DFT results

Calculations on B_Ga-V_N in α-gallium(III) nitride (net charge +3 e) with r2SCAN yield a q_Bader(Ga) averaged over 2 atoms 3.6 Å from the defect center of 1.62 e and a q_Bader(Ga) averaged over 2 atoms 3.8 Å from the defect center of 1.61 e.
With r2SCAN, we obtain for C on O's site in β-Ga2O3 [C2/m] (charge +4, on the O site with 3 Ga at 1.84 to 1.94 Å) a Bader charge of one Ga atom 1.3 Å from the defect center of 1.14 e, a q_Bader(O) averaged over 2 atoms 1.6 Å from the defect center of -1.28 e, a Bader charge of one Ga atom 1.9 Å from the defect center of 1.53 e, a Bader charge of one O atom 2.5 Å from the defect center of -1.28 e, a Bader charge of one O atom 2.8 Å from the defect center of -1.27 e and a q_Bader(O) averaged over 2 atoms 3.1 Å from the defect center of -1.30 e.
Calculations on N on O's site in InGaZnO4 [P2/m] (Ga and Zn ordered in rows, charge -1, on the O site with 2 Ga at 1.90 Å and 2 Zn at 1.99 to 2.34 Å) with r2SCAN yield a q_Bader(Ga) averaged over 2 atoms 1.9 Å from the defect center of 1.83 e, a Bader charge of one Zn atom 1.9 Å from the defect center of 1.26 e, a Bader charge of one Zn atom 2.1 Å from the defect center of 1.31 e, a q_Bader(O) averaged over 2 atoms 2.8 Å from the defect center of -1.32 e, a Bader charge of one O atom 2.9 Å from the defect center of -1.31 e and a q_Bader(O) averaged over 2 atoms 3.0 Å from the defect center of -1.31 e.
With r2SCAN, we obtain for O_As-Si_Ga in zinc-blende gallium(III) arsenide [F-43m, No. 216] (charge +2, atom: Ga with 1 O at 1.99 Å and 3 As at 2.45 to 2.56 Å, 2.0 Å from the defect) a ground-state partial charge on gallium from Bader analysis of 0.93 e and a defect-induced change in the Bader charge on gallium of 0.26 e.